First-principles data

| formula | case | method | remark | ΔE_B(O 1s) relative to gas-phase H2O2 (O bonded to H and O) [eV] | final-state (screening) part of the O 1s shift (relative to O bonded to H and O in gaseous H2O2) [eV] |
|---|---|---|---|---|---|
| pristine surface of amorphous InGaZnO4 | O atom (in HO2; bonded to O, and to Zn of the surface; accepting an H bond from O) of reacted H2O2 (split into HO2 (on Zn) and H (on O)), coverage 0.86 per nm² | r²SCAN ΔSCF on r²SCAN+rVV10 geometries | not checked against measurements; one small patch, and a learned potential made the glass; other products may be lower; less sure, as electrons probably drifted into a level that the hole pulls down | -2.78 | -2.95 |